compound	symmetry	case	method	remark	result
YScO3	R-3c	-	PBE0	doubtful: it includes the strain energy of another functional's geometry	energy relative to the R-3 structure 65.06 meV/atom
As1 Nb4 P5 Ta2	Imm2	-	PET-MAD-S 1.6+D3(BJ) (machine-learned potential)	without LO-TO splitting	highest zone-center phonon frequency 370 cm-1
K1 Ni1 O9 P3	R3	-	HSE06 hybrid DFT	-	largest spin moment on one atom 1.779 μB
PdPt2Co3O6	C2/m	at 4 GPa	GGA-PBEsol	-	density of states within about 0.4 eV of the Fermi level 0.278 states/eV per atom